compound & symmetry & theory & result \\
\hline
K2Cr3Cl2F6 & P21/c & r²SCAN+U & 2p orbital population per F atom (occupied states) 5.7; occupied F 2p band center relative to the valence band maximum -6.24 eV \\
Ni$_{7}$InGe$_{2}$ & I4/mmm & r²SCAN & 3d orbital population per Ni atom (occupied states) 8.9; normalized first moment of the occupied Ni 3d projected density of states about E$_{F}$ -1.86 eV; 5s orbital population per In atom (occupied states) 1.3; normalized first moment of the occupied In 5s projected density of states about E$_{F}$ -6.81 eV; 5p orbital population per In atom (occupied states) 2.5; normalized first moment of the occupied In 5p projected density of states about E$_{F}$ -3.77 eV \\
SrPuGe & P4/nmm & r²SCAN & 6d orbital population per Pu atom (occupied states) 2.3; normalized first moment of the occupied Pu 6d projected density of states about E$_{F}$ -2.26 eV; 5f orbital population per Pu atom (occupied states) 5.5; normalized first moment of the occupied Pu 5f projected density of states about E$_{F}$ -0.88 eV; 4s orbital population per Ge atom (occupied states) 1.4; normalized first moment of the occupied Ge 4s projected density of states about E$_{F}$ -7.91 eV \\
NaMoP2O7 & P21/c & r²SCAN+U & 4d orbital population per Mo atom (occupied states) 4.0; occupied Mo 4d band center relative to the valence band maximum -2.53 eV; 3p orbital population per P atom (occupied states) 1.1; occupied P 3p band center relative to the valence band maximum -6.60 eV; 2p orbital population per O atom (occupied states) 5.0; occupied O 2p band center relative to the valence band maximum -4.28 eV \\
Rb3Y(BO3)2 & P-3m1 & r²SCAN & 4p orbital population per Rb atom (occupied states) 5.9; occupied Rb 4p band center relative to the valence band maximum -9.99 eV; 4d orbital population per Y atom (occupied states) 1.2; occupied Y 4d band center relative to the valence band maximum -3.31 eV; 2p orbital population per B atom (occupied states) 1.1; occupied B 2p band center relative to the valence band maximum -4.14 eV \\
Pt$_{3}$Ga$_{2}$Bi & Cmcm & r²SCAN & 6s orbital population per Bi atom (occupied states) 1.8; normalized first moment of the occupied Bi 6s projected density of states about E$_{F}$ -11.20 eV; 6p orbital population per Bi atom (occupied states) 2.9; normalized first moment of the occupied Bi 6p projected density of states about E$_{F}$ -4.03 eV \\
PtCOI$_{2}$ & C2/c & r²SCAN+rVV10 & 5d orbital population per Pt atom (occupied states) 8.7; occupied Pt 5d band center relative to the valence band maximum -2.97 eV; 2p orbital population per C atom (occupied states) 2.1; occupied C 2p band center relative to the valence band maximum -7.03 eV; 2p orbital population per O atom (occupied states) 4.3; occupied O 2p band center relative to the valence band maximum -6.79 eV \\
Sr2AuAs & Fm-3m & r²SCAN+rVV10 & 5d orbital population per Au atom (occupied states) 9.9; occupied Au 5d band center relative to the valence band maximum -4.19 eV; 4s orbital population per As atom (occupied states) 1.8; occupied As 4s band center relative to the valence band maximum -9.87 eV; 4p orbital population per As atom (occupied states) 4.8; occupied As 4p band center relative to the valence band maximum -1.63 eV \\
BaScPd2Ga2 & P-3m1 & r²SCAN & 4s orbital population per Ga atom (occupied states) 1.4; normalized first moment of the occupied Ga 4s projected density of states about E$_{F}$ -6.27 eV; 4p orbital population per Ga atom (occupied states) 2.5; normalized first moment of the occupied Ga 4p projected density of states about E$_{F}$ -2.22 eV \\
Fe6CoRu & R-3m & r²SCAN & 3d orbital population per Fe atom (occupied states) 6.7; normalized first moment of the occupied Fe 3d projected density of states about E$_{F}$ -2.44 eV; 3d orbital population per Co atom (occupied states) 7.7; normalized first moment of the occupied Co 3d projected density of states about E$_{F}$ -2.55 eV; 4d orbital population per Ru atom (occupied states) 7.5; normalized first moment of the occupied Ru 4d projected density of states about E$_{F}$ -2.53 eV \\
YRhSi$_{3}$ & I4mm & r²SCAN & 4d orbital population per Y atom (occupied states) 2.2; normalized first moment of the occupied Y 4d projected density of states about E$_{F}$ -3.35 eV; 4d orbital population per Rh atom (occupied states) 8.4; normalized first moment of the occupied Rh 4d projected density of states about E$_{F}$ -3.91 eV; 3p orbital population per Si atom (occupied states) 2.7; normalized first moment of the occupied Si 3p projected density of states about E$_{F}$ -4.34 eV \\
Tl2NiAsF6 & P-1 & r²SCAN+U & 4s orbital population per As atom (occupied states) 1.8; occupied As 4s band center relative to the valence band maximum -8.73 eV; 4p orbital population per As atom (occupied states) 1.8; occupied As 4p band center relative to the valence band maximum -3.77 eV; 2p orbital population per F atom (occupied states) 5.6; occupied F 2p band center relative to the valence band maximum -4.53 eV \\